Computed values

We ran DFT (r2SCAN) on the (100) surface of PtSnO4 (space group I41md) and found that its work function is 6.87 eV.
We ran DFT (PBEsol) on the (110) FeB-type TiSi surface and found that its work function is 4.10 eV.
When the (112) Pd2RuTa surface (space group I4/mmm, No. 139) is calculated with DFT (r2SCAN), the work function is 4.86 eV.
We ran r2SCAN+rVV10 on the (130) IrCo2 surface (space group Cmcm, No. 63) and found that its work function is 4.99 eV.
When the (001) VScGe surface (space group I4/mmm, No. 139) is calculated with r2SCAN+rVV10, the work function is 2.96 eV.
When the (10-1) MoGeAs surface (space group C2/m, No. 12) is calculated with DFT (r2SCAN), the work function is 4.69 eV.
We ran DFT (r2SCAN) on the (110) surface of UWC2 (space group Pnma) and found that its work function is 3.57 eV.
When the (100) Ti3B2 surface (space group P4/mbm, No. 127) is calculated with DFT (r2SCAN), the work function is 3.61 eV.
When the (102) surface of TaNi3 (space group Pmmn) (no spin) is calculated with r2SCAN+rVV10, the work function is 4.85 eV.
When the (10-12) surface of Fe3AlSi2 (space group P-3m1) (no spin) is calculated with DFT (r2SCAN), the work function is 4.83 eV.
We ran DFT (r2SCAN) on the (001) Al4NiMg surface (space group Pmma, No. 51) (without spin polarization) and found that its work function is 3.93 eV.
When the (112) GaNi2Ti2 surface (space group P4_2/mnm, No. 136) (without spin polarization) is calculated with DFT (r2SCAN), the work function is 4.05 eV.
We ran DFT (r2SCAN) on the (112) Ni3W surface (space group I4/mmm, No. 139) (without spin polarization) and found that its work function is 5.16 eV.
We ran DFT (PBEsol) on the (331) surface of Fe2VAl (space group Fm-3m) (no spin) and found that its work function is 4.44 eV.
When the (10-17) Nb2Hf2C3 surface (space group R-3m, No. 166) is calculated with DFT (r2SCAN), the work function is 4.00 eV.
Experimentally, Ni2Si (Pnma) has a work function of 4.94 eV. When the (210) delta-Ni2Si surface (without spin polarization) is calculated with DFT (r2SCAN), the work function is 5.03 eV.